Simulation summary

We ran PBEsol on r2SCAN+rVV10 geometries on a free-standing (001) film of 6 cation layers cut from polar orthorhombic (Pca21) HfO2 (polar axis c, 1×2 cell, with 2 × (OH⁻ added on the positive face and H⁺ added on the negative face), doped with 2 Sm for Hf and 1 O vacancy per 52 Å² cell, dopants in the outermost cation layer at the polarization's negative face) (remark: not checked against measurements) and found that its solution energy (taking up bixbyite Sm2O3 and giving off monoclinic HfO2) is -0.464 eV per Sm.